Simulation summary

* junction between InAs and Al0.5Ga0.5As0.375Sb0.625, coherently strained to (001)-oriented InP: HSE06 with spin–orbit coupling hole barrier from InAs into Al0.5Ga0.5As0.375Sb0.625 -0.186 eV, computed E_g(InAs) 0.319 eV
* GaN/Al0.375Ga0.625N on GaN(0001): HSE06 with spin–orbit coupling (remark: this method failed a lab check: barrier for holes) hole barrier from GaN into Al0.375Ga0.625N 0.242 eV
* PbTiO3/SrSnO3 on Ba0.5Pb0.5TiO3(001): a dielectric-dependent hybrid with spin–orbit coupling hole barrier from PbTiO3 into SrSnO3 1.83 eV, computed E_g(PbTiO3) 2.42 eV, computed E_g(SrSnO3) 4.49 eV
* AgNbO3/CaHfO3 on KTaO3(001): a dielectric-dependent hybrid with spin–orbit coupling hole barrier from AgNbO3 into CaHfO3 1.22 eV, computed E_g(AgNbO3) 2.24 eV, computed E_g(CaHfO3) 6.70 eV
* junction between β-Al1.25In0.25Ga0.5O3 and β-Al1.5Ga0.5O3, coherently strained to (010)-oriented β-Al0.5Ga1.5O3: a dielectric-dependent hybrid with spin–orbit coupling (remark: this method failed a lab check: barrier for holes) hole barrier from β-Al1.25In0.25Ga0.5O3 into β-Al1.5Ga0.5O3 0.00604 eV
* junction between KTaO3 and BiGa0.25Sc0.75O3, coherently strained to (001)-oriented SrTiO3: a dielectric-dependent hybrid with spin–orbit coupling hole barrier from KTaO3 into BiGa0.25Sc0.75O3 -1.14 eV, computed E_g(KTaO3) 3.85 eV, computed E_g(BiGa0.25Sc0.75O3) 3.51 eV
* junction between PbTiO3 and NaTa0.5Sb0.5O3, coherently strained to (001)-oriented GdScO3: a dielectric-dependent hybrid with spin–orbit coupling hole barrier from PbTiO3 into NaTa0.5Sb0.5O3 1.57 eV, computed E_g(PbTiO3) 2.42 eV, computed E_g(NaTa0.5Sb0.5O3) 4.88 eV
* junction between AgNbO3 and NaTa0.25Nb0.75O3, coherently strained to (001)-oriented GdScO3: a dielectric-dependent hybrid with spin–orbit coupling hole barrier from AgNbO3 into NaTa0.25Nb0.75O3 0.777 eV, computed E_g(AgNbO3) 2.27 eV, computed E_g(NaTa0.25Nb0.75O3) 3.33 eV
* junction between PbZrO3 and Sr0.5Pb0.5ZrO3, coherently strained to (001)-oriented LaInO3: a dielectric-dependent hybrid with spin–orbit coupling hole barrier from PbZrO3 into Sr0.5Pb0.5ZrO3 -0.0240 eV, computed E_g(PbZrO3) 3.54 eV, computed E_g(Sr0.5Pb0.5ZrO3) 4.33 eV
* junction between PbTiO3 and SrSnO3, coherently strained to (001)-oriented AgNbO3: a dielectric-dependent hybrid with spin–orbit coupling hole barrier from PbTiO3 into SrSnO3 1.83 eV, computed E_g(PbTiO3) 2.46 eV, computed E_g(SrSnO3) 4.66 eV
* junction between In0.375Ga0.625N and Al0.5625Ga0.4375N, coherently strained to (0001)-oriented ZnO: HSE06 with spin–orbit coupling (remark: this method failed a lab check: barrier for holes) hole barrier from In0.375Ga0.625N into Al0.5625Ga0.4375N 0.567 eV
* junction between PbTiO3 and K0.5Na0.5SbO3, coherently strained to (001)-oriented KTaO3: a dielectric-dependent hybrid with spin–orbit coupling hole barrier from PbTiO3 into K0.5Na0.5SbO3 1.62 eV, computed E_g(PbTiO3) 2.37 eV, computed E_g(K0.5Na0.5SbO3) 1.95 eV
* junction between β-In0.25Ga1.75O3 and β-Al0.75In0.5Ga0.75O3, coherently strained to (−201)-oriented β-In0.25Ga1.75O3: a dielectric-dependent hybrid with spin–orbit coupling (remark: this method failed a lab check: barrier for holes) hole barrier from β-In0.25Ga1.75O3 into β-Al0.75In0.5Ga0.75O3 -0.114 eV
* junction between Al0.5Ga0.5N and AlN, coherently strained to (0001)-oriented AlN: HSE06 with spin–orbit coupling (remark: this method failed a lab check: barrier for holes) hole barrier from Al0.5Ga0.5N into AlN 0.451 eV
* junction between AgNbO3 and Ba0.5Sr0.5Zr0.25Hf0.75O3, coherently strained to (001)-oriented PrScO3: a dielectric-dependent hybrid with spin–orbit coupling hole barrier from AgNbO3 into Ba0.5Sr0.5Zr0.25Hf0.75O3 1.15 eV, computed E_g(AgNbO3) 2.21 eV, computed E_g(Ba0.5Sr0.5Zr0.25Hf0.75O3) 5.88 eV
* junction between β-Al0.25In0.25Ga1.5O3 and β-Ga2O3, coherently strained to (−201)-oriented β-Ga2O3: a dielectric-dependent hybrid with spin–orbit coupling (remark: this method failed a lab check: barrier for holes) hole barrier from β-Al0.25In0.25Ga1.5O3 into β-Ga2O3 0.0981 eV